{"compound": "ordered Sc0.8In0.2N", "space_group": "C2/m", "method": "PBEsol", "formation energy per atom [eV per atom]": -1.62}
{"compound": "ordered MoSSe0.75Te0.25", "space_group": "Pm", "method": "r2SCAN+rVV10", "formation energy per atom [eV per atom]": -0.84}